Simulation summary

With HSE06, we obtain for InRbO2 in R-3m (remark: without LO-TO splitting) a maximum zone-center phonon frequency (no LO-TO splitting) of 489 cm-1.
Calculations on sulphur trioxide in P21/c with r2SCAN+D4 yield a crystal density of 2.56 g/cm^3 and an energy above the lowest-energy combination of other phases of -198 meV/atom. In experiments on SO3 (P21/c), the density is 2.42 g/cm³ (asbestos-like form).
With r²SCAN, we obtain for dihafnium sulfide in P63/mmc a width of the hyperbolic energy window of 0.00 eV, a C* (CIE L*C*h) of 6, a lightness index L* of 73, an a* value of 3, a b* (yellowness/blueness) of 5 and a lowest plasma energy ħω_p over all polarisations of 2.45 eV.
Calculations on Zr2PbBaO6 in R3 with r²SCAN yield an E_f of -3.15 eV atom⁻¹.